Simulation summary

diamond-cubic germanium (#227), zinc at an interstitial site, at the measured lattice, charge +1, spin 1/2, about Td symmetry, nucleus: Ge with 4 Ge at 2.44 to 2.45 Å, 8.5 Å from the atom with the most spin, mean of 12 alike; HSE06 (remark: probably depends on the cell's size; the isotropic part lacks core polarization); isotropic hyperfine coupling A_iso of the ⁷³Ge nucleus: -1.73 MHz; ⁷³Ge dipolar hyperfine constant T (A∥ = a_iso + 2T): -0.09 MHz
rutile GeO2 (P42/mnm), As on Ge's site next to a vacancy of Ge, charge -2, spin 1/2, about C1 symmetry, nucleus: Ge with 6 O at 1.74 to 1.97 Å, 1.91 Å from the atom with the most spin; DD-PBE0 on HSE06 geometries (remark: the isotropic part lacks core polarization); isotropic hyperfine coupling A_iso of the ⁷³Ge nucleus: 10.1 MHz; ⁷³Ge dipolar hyperfine constant T (A∥ = a_iso + 2T): 0.34 MHz